Simulation summary

Q: What does DFT-PBEsol give for Sb₂InGaS₆ (R3)?
A: The V/N is 23 Å³/atom.

Q: What does DFT (LDA) give for HfZrMoN₃ (P6₃mc)?
A: The DOS within ~0.4 eV of E_F is 0.437 states/eV per atom.

Task: estimate the r2SCAN+rVV10 result for SiGe₂P₄ (Fd-3m).
Answer: DOS within ~0.4 eV of E_F 0.437 states/eV per atom and enthalpy of mixing ΔH_mix from the Fd-3m end members Ge₃P₄ and Si₃P₄ 44.38 meV per atom

Q: What does DFT-PBEsol give for KAuI2 (C2/m)?
A: The m_h* (harmonic average over directions) is 1.256 mₑ, the Hill-averaged shear modulus G_H is 4.24 GPa, the Young's modulus (Voigt–Reuss–Hill average) is 10.44 GPa, the Hill-averaged Poisson ratio is 0.232 and the longitudinal wave velocity of the polycrystalline aggregate is 1.554 km/s.

Q: What does PET-OMat-S+D3(BJ) (machine-learned potential) give for AgHSe (Aem2)?
A: The V/N is 20 Å³/atom.

Task: estimate the DFT-HSE06 result for indium orthoarsenate (I4₁/a) (remark: without LO-TO splitting).
Answer: ω_max(Γ) 834 cm^-1

Q: What does DFT-PBEsol give for Cs₄Cu₄Te₃Se (Cm) (-1.5% uniaxial strain along [100])?
A: The lowest zone-centre optic mode frequency (negative when imaginary) is 14.45 cm^-1, the orientationally averaged electronic relative permittivity ε_r,∞ is 4.874 and the isotropically averaged refractive index n(λ → ∞) is 2.208.

Task: estimate the DFT-HSE06 result for Zn₄TaPN₆ (Cm).
Answer: average distance from the Ta site to its 4 nearest neighbors 1.939 angstrom